Crystal; Symmetry; Case; Method; Remark; Result; expt.
ikunolite (Bi4S3); R-3m; -; r²SCAN+D4; -; "elastic shear modulus 15 GPa; Young's modulus 38 GPa"; -
CaDy2Te4; P2/m; -; r²SCAN+rVV10; -; bulk modulus B 37 GPa; -
FeAl; P4/mmm; (110) surface; PET-MAD; -; E_ads(CH4, molecular) (MLIP energies and geometries) -0.08 eV; -
(11-1)-oriented AgF8O40Ti8Tl7W8 surface; Cm; -; r²SCAN; -; surface energy 0.6 J m-2; -
(001)-oriented BSbSi2 surface; I-42d; -; r²SCAN; -; surface energy 1.2 J m-2; -
In7Se20W; P1; -; r²SCAN+rVV10; -; bulk modulus B 18 GPa; -
Cd2CoO6Te; P2_1/c; -; r²SCAN+U; -; V/N 12 A^3/atom; -
Fe5(PO4)4; P-1; (1-10) surface; r²SCAN; -; surface energy 0.6 J m-2; -
Sc3AsSe2; Immm; -; r²SCAN+rVV10; -; E_form of the lowest-energy stoichiometric antisite pair 9.72 eV; -
titanium disulfide; R3m; non-spin-polarized; r²SCAN; -; "calculated density 3.14 g/cm^3; cohesive energy (E_coh) 5.01 eV atom⁻¹"; "TiS2 (CdI2 type, P-3m1): cohesive energy = 326.2 kcal/mol; TiS2 (P-3m1): density = 3.22 g/cm³ (293 K)"
(111)-oriented CuGa2Ta surface; P4/mmm; -; r²SCAN; -; surface energy 1.6 J m-2; -
Mg2TlZr; P4/mmm; -; r²SCAN; -; "elastic shear modulus 46 GPa; Young's modulus 113 GPa"; -
scandium aluminate perovskite; Pnma; -; the study of doping limits (r²SCAN, against HSE06's band edges); -; "upper limit of the Fermi level under n-type doping, measured down from the CBM 1.116 eV; p-type dopability limit above the valence band edge 0.74 eV"; -
InNdNi4; F-43m; -; r²SCAN; 4f moments left out; magnetization M 0.0 Bohr magnetons per atom; -
Be26CdSe27; F-43m; non-spin-polarized; r²SCAN; -; computed energy gap 3.1 eV; -
Mg2Pd3Y3; P6_3/mcm; -; r²SCAN; -; V/N 22 A^3/atom; -
CoMn6Ru; Cmmm; -; r²SCAN; -; V/N 13 A^3/atom; -
(0001)-oriented As2Cu4Sr surface; R-3m; -; PBEsol; -; work function φ 2.2 eV; -
B2LaPt6; P6/mmm; -; r²SCAN; -; E_form -0.8 eV atom⁻¹; -
HfGe2O6; C2/c; -; r²SCAN+rVV10; -; "calculated density 5.60 g/cm^3; E_compound − E_competing phases 106 meV per atom; cohesive energy (E_coh) 6.01 eV atom⁻¹"; -
SeZr3; P4_2/n; face: (0 0 1); r²SCAN, with faces that a learned potential relaxed and DFT didn't; -; nanoparticle formation energy ΔEf at a size of 5 nm, using slab models relaxed only with a machine-learned interatomic potential -0.512 eV atom⁻¹; -
vanadium(III) fluoride; R-3c; -; r²SCAN+rVV10; -; E_form -3.3 eV atom⁻¹; formation enthalpy = -1297 kJ/mol (298.15 K)
Hf3GaN; Cmcm; -; r²SCAN; -; "Wulff shape elongation 1.08; flatness of the Wulff construction 1.04; area fraction of the dominant facet family in the Wulff shape 41 %; Wulff-averaged surface energy 2.08 J m-2; formation energy of a 5 nm nanoparticle -0.859 eV atom⁻¹; equilibrium crystal shape (ECS) sphericity Ψ 0.94"; -
AgInS4Zn2; I-4; -; r²SCAN; -; V/N 22 A^3/atom; -
Al15BO32Zn8; R-3m; -; r²SCANh; -; E_form -2.8 eV atom⁻¹; -
Cd2ScSbO6; P21/c; -; r²SCAN; -; magnetization M 0.0 Bohr magnetons per atom; -
K2ZnSiO4; Pca21; -; HSE06; -; magnetization M 0.0 Bohr magnetons per atom; -
Ba4HfO12Ti3; I4mm; -; HSE06; -; computed energy gap 3.6 eV; -
Mg2N3Nb; Cmc2_1; -; r²SCAN; -; V/N 13 A^3/atom; -
TlLaP2S6; P21/c; -; r²SCAN; -; bulk modulus B 26 GPa; -
S32Si15Ti; I-4; -; B3LYP; -; magnetization M 0.0 Bohr magnetons per atom; -
B2O6Pb3; C2/m; -; r²SCAN+rVV10; -; E_form -1.9 eV atom⁻¹; -